Simulation summary

## α-quartz silica in P3221, C at the O position, charge 0, spin 1, about C1 symmetry, nucleus: O with 2 Si at 1.61 to 1.62 Å, 2.73 Å from the atom with the most spin
HSE06 hybrid DFT results
¹⁷O A-tensor eigenvalue of smallest magnitude: -9.70 MHz
principal component of A(¹⁷O) with the second-largest magnitude: -10.6 MHz
principal component of A(¹⁷O) with the largest absolute value: -16.5 MHz
core spin-polarisation contribution to A_iso(¹⁷O): 1.71 MHz

## an O vacancy in amorphous In-Ga-Zn oxide (In:Ga:Zn = 5:1:3), mean over 7 sites with 2 In + 2 Zn around the O site, Fermi level at the conduction band minimum, against ½O2
HSE06 hybrid DFT results
remark: a learned potential made the glass; not checked against measurements
ΔEf (charge +2): 2.46 eV

## non-crystalline Ta2O5 with 4.7 surface OH groups per square nanometer, reaction BuSH → SBu* + H* (by S-H scission; BuSH = butanethiol), 1.27 nm² surface unit cell
optB88-vdW//r2SCAN+rVV10 results
remark: not checked against measurements; one patch of a glass that a learned potential made; the slab has a lower form
E(adsorbed products) − E(separated reactants): -0.81 eV

## non-crystalline InGaZnO4, O atom (bonded to 1 In, 1 Ga and 1 Zn; 3.10 Å from the defect) at an O vacancy holding one H (charge +1; as H on metal; the missing O was bonded to 1 Ga and 2 Zn; nearest metals Zn at 1.8 Å, Zn at 2.6 Å, Ga at 3.5 Å, Zn at 3.6 Å and Zn at 3.6 Å)
HSE06 on r2SCAN geometries results
remark: such values missed their lab check; a learned potential made the glass; includes a lasting rearrangement of the glass
C_Q(¹⁷O): 4.94 MHz

## Pca2_1 HfO2:(Gd,Ge) with 12.5% Gd and 6.25% Ge on the cation sublattice and 3.12% charge-compensating V_O on the O sublattice, at zero stress, single quasirandom Hf26Gd4Ge2O62 supercell without domain walls, tensor axes: 1 long axis, 3 along P (P = 0 in fluorite)
r2SCAN+rVV10 results
remark: not checked against measurements
elastic constant C11: 334 GPa
elastic constant C22: 365 GPa
elastic constant C33: 365 GPa
elastic constant C23: 125 GPa
elastic constant C13: 110 GPa
elastic constant C12: 138 GPa

## gas-phase electron-impact dissociative ionization e + GaH(NH2) → Ga(NH2)⁺ + H + 2e
CCSD(T)//ωB97X-D3(BJ) results
remark: not checked against measurements
thermodynamic threshold (T = 0 K): 9.87 eV

## Σ31 (651)[-111] symmetric tilt grain boundary in diamond-cubic Si
HSE06 hybrid DFT results
remark: not checked against measurements; may depend on the cell's size
ideal work of separation: 2.80 J/m^2

## initially adsorbate-free anatase TiO2(101) with 1.7 × 10¹⁴ O atoms/cm² replaced, 2 Cl for each O, surface unit cell of 1.16 nm²
r2SCAN+rVV10 results
E_VBM − E_vac of the slab: -8.28 eV
E_LUMO − E_vac of the slab: -5.80 eV

## second intermediate in Si–O bond cleavage of Si(OH)3-OSiH3 (SiO2 cluster model) by HF in water, 2 further explicit waters, etchant at 1 mol/L, associative path; at this point: adduct
ωB97M-V/SMD//B3LYP-D4 results
Wiberg bond index of the Si–O bond to the leaving group: 0.38
IAO partial charge of the central Si: 1.93 e
IAO partial charge of the leaving oxygen atom: -0.85 e
WBI of the newly formed Si–F bond: 0.52

## bare (100) face of TiN, bis(tert-butylimido)bis(dimethylamido)molybdenum adsorbed on a full inhibitor layer of ethanol (bound by EtOH → C2H5O* + ½ H2; 6.7 per nm²), 1.78 nm² supercell, gas pressure 10 Pa
transition-state theory on r2SCAN+rVV10 results
remark: not checked against measurements; with estimated vibrations
log10 of the fractional coverage of physisorbed or chemisorbed intact molecules in equilibrium with the gas at 250 °C, not counting reactions: -10.5

## TS of the addition channel leading to Mo(OH)Cl5 in the gas-phase reaction of MoOCl4 with HCl, on the singlet surface
ωB97X-D3(BJ) results
length of the breaking H–Cl bond: 1.59 Å
Mayer bond index of the breaking H···Cl bond: 0.46
length of the developing molybdenum–chlorine bond: 2.61 Å
Mayer bond order between the bond-forming Mo and Cl atoms: 0.68
length of the developing hydrogen–oxygen bond: 1.18 Å
Mayer bond order between the bond-forming H and O atoms: 0.47

## gas-phase dissociative attachment (e + LaCl2(SH) → SH + LaCl2⁻)
ωB97M-V//ωB97X-D3(BJ) results
remark: not checked against measurements
thermodynamic threshold (T = 0 K): 2.77 eV

## gas-phase EI fragmentation pathway H3PO4 + e⁻ → [PO(OH)2]⁺ + OH + 2e⁻, parent molecule: phosphoric acid
B2GP-PLYP-D3(BJ)//ωB97X-D3(BJ) results
remark: not checked against measurements
thermodynamic threshold (T = 0 K): 13.14 eV

## HF/a-HfO2 (6.7 F nm⁻²), molecular adsorption, coverage 0.84 nm⁻²
RPA@PBEsol//r2SCAN+rVV10 results
remark: not checked against measurements; one small patch, and a learned potential made the glass; the surface is metastable, as it has a lower form; at best metastable, as a reacted form is lower in r2SCAN+rVV10; a bond of the surface opens
Ead (negative values indicate attraction to the surface): -0.95 eV

## GaAs in F-43m, Cd on Ga's site at the extrinsic stacking fault on (111), charge -1, relative to its site in the bulk on the polar fault's lower-energy side
HSE06 on r2SCAN geometries (VASP) results
remark: not checked against measurements; uncertain by about 0.005 eV from the potential step across the fault
relative energy of the site in a cubic-stacked layer 1.2 Å from the fault centre towards the anion-terminated face: 0.001 eV
site energy at 2.0 Å from the fault center toward the cation face (hexagonal stacking): -0.020 eV
relative energy of the site in a hexagonally stacked layer 4.5 Å from the fault centre towards the anion-terminated face: -0.024 eV

## a-HfO2 on a-In3GaZn2O8, Hf atom (bonded to 5 O at 1.90 to 2.10 Å; 4.5 Å from the defect's centre; 1.6 Å into the amorphous HfO2 from the interface) at an O vacancy with added H (charge +3; 0.3 Å into the amorphous HfO2 from the interface) in a stack
r2SCAN ΔSCF on HSE06 geometries results
remark: atoms' shifts narrowly missed their lab check; one small model of the interface; includes a wider rearrangement of the stack; atoms move off their sites; the passivant doesn't stay bonded at the defect; the frozen core made Hf's shifts 21% too large in test molecules
Hf 4f CLS vs. mean BE inside defect-free a-HfO2: 0.43 eV

## O vacancy with 2 added H near the a-SiO2/a-InGaZnO4 interface (model 2), 0.4 Å from interface 1 on the amorphous SiO2 side
r2SCAN meta-GGA results
remark: one site in one model; includes a wider rearrangement of the stack; the passivant doesn't stay bonded at the defect; an unsure charge correction; its depth differs with its charge; not checked against measurements
−ΔE for the capture of 2 free H atoms, EF at the VBM of a-InGaZnO4: 8.72 eV

## gaseous CrO3, name: chromium trioxide
binary-encounter-Bethe (BEB) theory on Hartree-Fock orbitals with an ωB97M-V threshold results
remark: not checked against measurements; its ionization threshold is unsure; Hartree-Fock's electronic state may differ from DFT's
electron-impact TICS at 15 eV: 0.236 Å²
electron-impact TICS at 20 eV: 1.30 Å²
electron-impact TICS at 30 eV: 3.33 Å²
electron-impact TICS at 50 eV: 5.40 Å²
electron-impact TICS at 70 eV: 6.21 Å²
electron-impact TICS at 100 eV: 6.56 Å²

## Mg-Hf co-doped wurtzite Al0.75Sc0.25N with 8.33% Mg and 8.33% Hf on the cation sites, stress-free, Al28Sc12Hf4Mg4N48 SQS supercell, one configuration
r2SCAN meta-GGA results
remark: not checked against measurements
a-axis lattice constant: 3.299 Å
lattice parameter c: 5.014 Å

## O(2×2)/Ru(0001) surface with hcp-site O at 1/4 ML coverage, surface Ru atom (bonded to 9 Ru, and to Cl of the adsorbate; 1.2 Å below the adsorbate-free surface's top heavy atom) beside intact adsorbed BCl3, adsorbed at an areal density of 0.99/nm²
PBEsol ΔSCF on r2SCAN+rVV10 geometries results
remark: its lab check passed, but had no case like this; at best metastable, as a reacted form is lower
binding energy Eb of the ruthenium 3d5/2 level with respect to the Fermi energy after calibration to one experimental line: 279.65 eV
Ru 3d5/2 relative binding energy (substrate line set to zero): -0.34 eV

## zincblende AlN with 25% La cation substitution, stress-free, Al36La12N48 SQS supercell, one configuration
GGA-PBEsol results
remark: not checked against measurements
energy relative to the wurtzite-type (B4) structure: -50.6 meV per formula unit

## monoclinic ZrO2 in P21/c
r2SCAN meta-GGA results
minimum zirconium–oxygen separation r_min: 2.06 Å
bond-stretching force constant k between Zr and its nearest O neighbor: 6.4 eV/Å²
distance between Zr and its 2nd closest neighboring O atom: 2.07 Å
radial Zr–O force constant kr (2nd closest neighbouring O atom): 5.7 eV/Å²
separation between zirconium and its 3rd closest neighbouring oxygen atom: 2.15 Å
Zr–O stretching force constant for the 3rd nearest O atom: 3.5 eV/Å²

## HiPr-amd adsorbed on Ni/Si-terminated NiSi(111), HiPr-amd: N,N'-diisopropylacetamidine
rev-vdW-DF2 results
remark: this method missed its lab check
adsorption energy, with more negative values meaning stronger binding: -2.34 eV
ΔEf (vs. CH4(g), NH3(g), H2(g)): 4.36 eV

## Si2N2O in Cmc21, Al on Si's site next to a vacancy of N, charge -1, spin 1/2, about C1 symmetry, nucleus: N with 3 Si at 1.70 to 1.74 Å, 1.74 Å from the atom with the most spin
DD-PBE0 on HSE06 geometries results
isotropic ¹⁴N hfcc: 26.8 MHz
¹⁴N dipolar HFCC A_dip (A∥ = A_iso + 2A_dip): 2.21 MHz
¹⁴N quadrupole coupling constant e²qQ/h: -2.17 MHz
Voronoi atomic spin population ρ: 0.049 electrons